{"formula": "ordered Mg₀.₄Cd₀.₆S₀.₆Se₀.₄", "sg": "Cm, #8", "case": "P_S (next to 1 Cd and 3 Mg), on 1 of 9 sublattice sites", "xc": "HSE06", "calculated maximum gap around the Fermi energy [eV]": 1.042, "calculated energy separation between the highest filled and lowest empty states [eV]": 0.828, "M_tot per cell [μ_B]": 1, "highest spin magnetic moment among all atomic sites [μ_B]": 0.469}
{"formula": "HfSnO₄", "sg": "P4̄2₁m, #113", "xc": "HSE06", "calculated maximum gap around the Fermi energy [eV]": 4.483, "calculated energy separation between the highest filled and lowest empty states [eV]": 4.483}
{"formula": "AgH₃NBr", "sg": "P2₁/m, #11", "case": "Hg_Ag, on 1 of 8 sublattice sites", "xc": "PBEsol", "calculated maximum gap around the Fermi energy [eV]": 1.254, "calculated energy separation between the highest filled and lowest empty states [eV]": 0.068}
{"formula": "B1 SrO", "xc": "rev-vdW-DF2", "calculated maximum gap around the Fermi energy [eV]": 3.246, "calculated energy separation between the highest filled and lowest empty states [eV]": 3.246, "experimental value": "band gap 6.0 eV (NaCl type, approximate)"}
{"formula": "HgGa₂Se₃Te", "sg": "P1, #1", "xc": "DD-r2SCANH", "calculated maximum gap around the Fermi energy [eV]": 1.820, "calculated energy separation between the highest filled and lowest empty states [eV]": 1.820}
{"formula": "ZnAl₂Se₄", "sg": "I4₁/amd, #141", "xc": "r2SCAN0", "calculated maximum gap around the Fermi energy [eV]": 3.421, "calculated energy separation between the highest filled and lowest empty states [eV]": 3.421, "experimental value": "ZnAl2Se4 (I-4): band gap 3.5 eV (single crystal, 298 K)"}
{"formula": "ordered Cs₁.₅Rb₀.₅CuP", "sg": "Pm, #6", "case": "Si_P (10-fold site), on 1 of 8 sublattice sites", "xc": "r2SCAN", "calculated maximum gap around the Fermi energy [eV]": 0.409, "calculated energy separation between the highest filled and lowest empty states [eV]": 0.409}
{"formula": "MgMnC₂O₆", "sg": "R3̄, #148", "case": "S_O, on 1 of 18 sublattice sites", "xc": "HSE06", "calculated maximum gap around the Fermi energy [eV]": 4.352, "calculated energy separation between the highest filled and lowest empty states [eV]": 4.352, "M_tot per cell [μ_B]": 15, "highest spin magnetic moment among all atomic sites [μ_B]": 4.529}
{"formula": "ordered W₀.₈Mo₀.₂S₁.₄Se₀.₆", "sg": "Cm, #8", "xc": "HISS", "calculated maximum gap around the Fermi energy [eV]": 1.677, "calculated energy separation between the highest filled and lowest empty states [eV]": 1.677}
{"formula": "NbVO₅", "sg": "Pnma, #62", "xc": "DD-RSH-CAM", "calculated maximum gap around the Fermi energy [eV]": 4.388, "calculated energy separation between the highest filled and lowest empty states [eV]": 4.388}
{"formula": "Y₃PO₃", "sg": "P1̄, #2", "case": "V_P (q = 0), 28 atoms per supercell", "xc": "DSH", "calculated maximum gap around the Fermi energy [eV]": 0.528, "calculated energy separation between the highest filled and lowest empty states [eV]": 0.000}
{"formula": "Tl2BiAsTe4", "sg": "P2/m", "case": "neutral Tl vacancy (site 2 of 2), 32-atom cell", "xc": "HSE06", "calculated maximum gap around the Fermi energy [eV]": 0.588, "calculated energy separation between the highest filled and lowest empty states [eV]": 0.000}